HNMe2 adsorbed on bare 4H-SiC(11-20) (adsorbed without dissociation, 0.93/nm²) was studied in ωB97M-V//r2SCAN+rVV10 (remark: the same calculation in r2SCAN+rVV10 missed its lab check), where its adsorption energy (negative if bound) equals -2.46 eV.
Within rev-vdW-DF2, NH3 on (CH3)3CN-precovered Mo(321) (3.0 (CH3)3CN/nm²) (lateral cell area: 1.67 nm²) (remark: this method missed its lab check on clean surfaces; the layer rearranges into a lower form than its reference; the search may have missed a lower arrangement of the layer) is found to have an adsorption energy (negative if bound) of -1.00 eV.